Simulation summary

Q: What does r²SCAN+rVV10 give for Sn3GeTe4 (space group R3m)?
A: The phononic thermal conductivity κph parallel to the crystallographic a axis at room temperature from the BTE at the r2SCAN level is 2.05 W/(m K), the component of the lattice thermal conductivity tensor along b at room temperature (DFT-r2SCAN, BTE) is 2.05 W/(m K), the r2SCAN BTE lattice thermal conductivity along c at room temperature is 1.96 W/(m K), the mean free path above which phonons carry half of the heat at room temperature (Boltzmann transport, r²SCAN) is 5.9 nm, the average lattice thermal conductivity κL at room temperature without isotope scattering (Boltzmann transport equation, r2SCAN) is 2.04 W/(m K) and the proportion of heat-carrying phonon scattering due to four-phonon interactions in an r2SCAN BTE calculation at room temperature is 17.9 %.